compound, space group, case, functional, remark, result
ordered Sn0.6Ge0.1Si0.3, No. 160, "neutral vacancy on the Sn sublattice (site 1 of 6), 30 atoms per supercell", TPSS, doubtful: a label or description may not fit the structure that was computed, density of states within about 0.4 eV of the Fermi level 0.270 states/eV per atom
Ba3AgSb2O9, No. 164, "neutral H at an interstitial site, 45 atoms per supercell", GGA-PBEsol, "doubtful: a missing or small moment may come from starting with too little spin, or none", density of states within about 0.4 eV of the Fermi level 0.191 states/eV per atom
NbGe2, No. 153, -, r2SCAN+SOC, -, density of states within about 0.4 eV of the Fermi level 0.332 states/eV per atom
La3Pt2Ge2, No. 71, -, HSE, -, density of states within about 0.4 eV of the Fermi level 0.562 states/eV per atom
BaPtBiO6, No. 149, -, LAK, -, density of states within about 0.4 eV of the Fermi level 0.624 states/eV per atom
Au3Cu2Zn3, No. 189, "Pd atom occupying an Au lattice site, 1-in-9 replacement", rev-vdW-DF2, -, density of states within about 0.4 eV of the Fermi level 0.312 states/eV per atom
PdPtSn, P-62m, "Al substituting for Sn (next to 6 Pd and 3 Pt), 1 in 9", HSE, -, density of states within about 0.4 eV of the Fermi level 0.208 states/eV per atom
ScHf2Pt2, No. 127, "neutral vacancy on the Pt sublattice, 30 atoms per supercell", revTPSS, -, density of states within about 0.4 eV of the Fermi level 1.027 states/eV per atom
Zr6InAl, Pm-3, -, HSE, -, density of states within about 0.4 eV of the Fermi level 0.865 states/eV per atom
Fe7Pt, No. 229, "neutral vacancy on the Fe sublattice (next to 6 Fe and 2 Pt), 32 atoms per supercell", r2SCAN+rVV10, -, density of states within about 0.4 eV of the Fermi level 0.542 states/eV per atom; spin polarisation near the Fermi level -53.33 %; net spin moment of the cell 77.64 μB; largest spin moment on one atom 3.034 μB
ZrRhSn, No. 190, -, HSE, -, density of states within about 0.4 eV of the Fermi level 0.271 states/eV per atom
HfWSi, No. 62, -, LDA, -, density of states within about 0.4 eV of the Fermi level 0.402 states/eV per atom
Hf24Ga6SiC17, No. 157, -, OFR2, -, density of states within about 0.4 eV of the Fermi level 0.209 states/eV per atom
TaNbRu4Co2, P4/mmm, "neutral Co-on-Ru antisite, 32-atom cell", HISS, -, density of states within about 0.4 eV of the Fermi level 0.652 states/eV per atom
BaCuGe3, No. 107, "Sr atom occupying a Ba lattice site, 1-in-5 replacement", HSE, -, density of states within about 0.4 eV of the Fermi level 0.222 states/eV per atom
Ta2Si, I4/mcm, "Be substituting for Si, 12.5% Be", HISS, -, density of states within about 0.4 eV of the Fermi level 0.383 states/eV per atom
Sb3Se2, No. 166, "S atom occupying a Se lattice site, 1-in-14 replacement", HISS, -, density of states within about 0.4 eV of the Fermi level 0.429 states/eV per atom
YAg5, No. 216, -, LDA, -, density of states within about 0.4 eV of the Fermi level 0.498 states/eV per atom
Hf5Co2Au, No. 140, "Ga atom occupying an Au lattice site, 1-in-4 replacement", HISS, -, density of states within about 0.4 eV of the Fermi level 0.610 states/eV per atom
YZrSb, No. 139, "Pb atom occupying a Sb lattice site, 1-in-10 replacement", HSE, -, density of states within about 0.4 eV of the Fermi level 0.815 states/eV per atom
SrMgNiGa, No. 160, "neutral Ni-on-Mg antisite, 32 atoms per supercell", r2SCAN+rVV10, -, density of states within about 0.4 eV of the Fermi level 0.605 states/eV per atom
ZrTi2Al5, No. 139, -, GGA-PBEsol, -, density of states within about 0.4 eV of the Fermi level 0.526 states/eV per atom
ZrPd12Bi3, P4/mmm, "neutral Pd vacancy (site 1 of 5), 32-atom cell", r²SCAN, -, density of states within about 0.4 eV of the Fermi level 0.519 states/eV per atom
La8Bi2Sb3AsTe2, P-1, -, r²SCAN, -, density of states within about 0.4 eV of the Fermi level 0.337 states/eV per atom; energy of mixing from La4BiAs2Te and La4BiSb2Te in the P-1 structure -1.494 meV/atom
Ca2Pt4Zn3Ga, No. 115, "neutral Ga-on-Pt antisite (site 1 of 3), 30 atoms per supercell", GGA-PBEsol, -, density of states within about 0.4 eV of the Fermi level 0.376 states/eV per atom
Mg2HfCu9, No. 166, "Pt atom occupying a Cu lattice site (site 1 of 3), 1-in-36 replacement", WC, -, density of states within about 0.4 eV of the Fermi level 0.483 states/eV per atom
TaIrNiZn, No. 119, "Fe atom occupying an Ir lattice site, 1-in-8 replacement", HSE, -, density of states within about 0.4 eV of the Fermi level 0.221 states/eV per atom
PdAl4Si, I41/amd, -, GGA-PBEsol, -, density of states within about 0.4 eV of the Fermi level 0.279 states/eV per atom
Y4ZrSi3, No. 162, "Nb atom occupying a Zr lattice site, 1-in-4 replacement", GGA-PBEsol, -, density of states within about 0.4 eV of the Fermi level 0.769 states/eV per atom
Sn2GeSi, P63mc, "neutral Ge-on-Si antisite, 32-atom cell", LDA, -, density of states within about 0.4 eV of the Fermi level 0.232 states/eV per atom
La2Rh4AgAs3, No. 115, "neutral Ag-on-La antisite, 30 atoms per supercell", GGA-PBEsol, doubtful: it relaxed to a cell whose proportions differ from the given one's by over 8%, density of states within about 0.4 eV of the Fermi level 0.536 states/eV per atom
Ba6Ga5O, R-3c, "neutral Ba vacancy, 24-atom cell", HSE, "doubtful: the average over energy may be far from the value at the Fermi level itself, and can even change the other way", density of states within about 0.4 eV of the Fermi level 0.372 states/eV per atom